Within r2SCAN-D4//ωB97X-D3(BJ), gaseous TiF3(OH) (name: trifluoro(hydroxo)titanium) (remark: not checked against measurements) is found to have an ionisation energy (vertical) of 12.72 eV, an adiabatic ionisation potential (AIP) of 11.94 eV, a vertical electron affinity (VEA) of 0.32 eV, an adiabatic electron affinity of 0.80 eV and a negative-ion vertical detachment energy of 1.64 eV.